Calculations on electrons in SiTe (Cm) with r2SCAN+SOC (remark: The undoped crystal's own electrons and holes change the coefficient by 10 μV/K or more up to 10¹⁸ per cm³ at 600 K and up to 10¹⁹ at 900 K, and the second set's often at heavier doping and lower temperature too. Those values hang on the gap, and on giving electrons and holes the same relaxation time. r2SCAN usually makes a gap too narrow. HSE06 gives these bands a gap of 0.92 eV) yield a largest ratio of power factor to scattering time at 300 K of 16 ×10¹⁰ W/(m K² s), a largest ratio of power factor to scattering time at 600 K of 41 ×10¹⁰ W/(m K² s) and a largest ratio of power factor to scattering time at 900 K of 67 ×10¹⁰ W/(m K² s).
Calculations on ordered Mg$_{2}$Sn$_{0.5}$Ge$_{0.5}$ (R$\bar{3}$m, no. 166) with r²SCAN yield an average Mg vibrational frequency ω$_{av}$ of 207 cm⁻¹, an average Sn vibrational frequency ω$_{av}$ of 113 cm⁻¹ and an average Ge vibrational frequency ω$_{av}$ of 136 cm⁻¹.
With r²SCAN, we obtain for indium orthoniobate (InNbO$_{4}$) (P2/c, no. 13) a temperature derivative of the valence band maximum energy at 300 K without thermal expansion of 0.42 meV/K, a VBM ZPR (fixed lattice) of 266 meV and a fixed-lattice ΔE$_{VBM}$(300 K) of 334 meV.
Calculations on 6H-cadmium diiodide (P$\bar{3}$m1, no. 164) with r2SCAN+rVV10 yield an average Cd vibrational frequency ω$_{av}$ of 83 cm⁻¹ and an average I vibrational frequency ω$_{av}$ of 78 cm⁻¹.
With r²SCAN, we obtain for As$_{2}$HLiSr$_{3}$ (Pnma, no. 62) a phonon free energy F$_{ph}$(50 K) of 46 meV/atom, a phonon free energy F$_{ph}$(100 K) of 42 meV/atom, a phonon free energy F$_{ph}$(200 K) of 22 meV/atom, a phonon free energy F$_{ph}$(298 K) of -6 meV/atom, a phonon free energy F$_{ph}$(600 K) of -134 meV/atom and a phonon free energy F$_{ph}$(1000 K) of -361 meV/atom.
Calculations on holes in MgO$_{6}$Sc$_{2}$Sn (R3, no. 146) with HSE06+SOC yield a S at carrier concentration 1e+18 cm⁻³ and T = 900 K of 896 μV/K, a S at carrier concentration 1e+19 cm⁻³ and T = 900 K of 697 μV/K, a S at carrier concentration 1e+20 cm⁻³ and T = 900 K of 499 μV/K and a S at carrier concentration 1e+21 cm⁻³ and T = 900 K of 300 μV/K.
Calculations on Y6NiSi2S14 (P3) with r2SCAN and PBEsol+U yield a max. polar LO freq. of 576 cm⁻¹.
With r2SCAN+SOC, we obtain for electrons in olivine-type Ca$_{2}$GeS$_{4}$ a S at carrier concentration 1e+18 cm⁻³ and T = 600 K of -663 μV/K, a S at carrier concentration 1e+19 cm⁻³ and T = 600 K of -465 μV/K, a S at carrier concentration 1e+20 cm⁻³ and T = 600 K of -269 μV/K and a S at carrier concentration 1e+21 cm⁻³ and T = 600 K of -88 μV/K.